{"formula": "NaZnP", "sg": "P63/mmc", "case": "neutral Na vacancy, 24-atom cell, from the pure elements", "xc": "r²SCAN", "remark": "doubtful", "defect formation energy [eV]": 2.09}
{"formula": "V-W compound V15W", "sg": "#65", "case": "neutral vanadium vacancy (site 1 of 7), 32-atom cell, W-rich", "xc": "HSE", "remark": "doubtful: it includes the strain energy of another functional's geometry", "defect formation energy [eV]": 2.90}
{"formula": "Hf3S4Te2", "sg": "P-3m1", "case": "neutral Te-on-Hf antisite (3-fold site), 36-atom cell, from the pure elements", "xc": "LDA", "remark": "doubtful: it includes the strain energy of another functional's geometry", "defect formation energy [eV]": 3.99}
{"formula": "W3MoSSe7", "sg": "#8", "case": "neutral tungsten vacancy (next to 6 Se), 24-atom cell, from the pure elements", "xc": "rev-vdW-DF2", "defect formation energy [eV]": 4.43}